First-principles data

Crystal, Symmetry, Theory, Remark, Result, expt.
triclinic Au₂Cs₂S₃SeZr, #1, DFT-PBEsol, -, density 6.131 g/cm³; mean distance to the nearest neighbour 2.705 Å; lattice constant a 6.017 Å; lattice constant b 6.020 Å; lattice constant c 7.545 Å; mean distance from the Au site to its 4 nearest neighbours 2.560 Å, -
cubic CoInMn₂, #216, mBEEF, not the ground state, density of states within about 0.2 eV of the Fermi level 0.926 states/eV per atom; mean Fermi velocity 2.740 10⁵ m/s; spin polarisation near the Fermi level -56.80 %; largest spin moment on one atom 3.767 μB, -
monoclinic LuNbO₄, #13, r²SCAN+D3(BJ)-ATM, -, static dielectric constant 17.5, "LuNbO4 (C2/c): static permittivity = 17.4 (ceramic, microwave frequency (GHz))"
cubic La₂PdRu, #225, DFT-PBEsol, -, "density of states within about 0.2 eV of the Fermi level 0.627 states/eV per atom; mean Fermi velocity 3.499 10⁵ m/s; Drude plasma energy (mean over directions) 3.288 eV; resistivity times mean free path, ρλ (mean over directions) 20.40 10⁻¹⁶ Ω m²", -